First-principles data

We ran DFT-PBEsol on GaAl3N3Sb [Cm] and found that its average volume per atom is 16 Å3/atom.

When C2H3AgClN [P21/m] (under an applied pressure of 6 GPa) is calculated with PET-OMat-S+D3(BJ) (machine-learned potential) (remark: without LO-TO splitting), the ω_max(Γ) is 3073 cm-1.